DFT results

monoclinic Cd3HgS3Se (space group Cm, #8), gallium dopant on a mercury site (GaHg), site fraction 1/4 by DFT (LDA) (remark: doubtful: it includes the strain energy of another functional's geometry) -> substitution energy -0.23 eV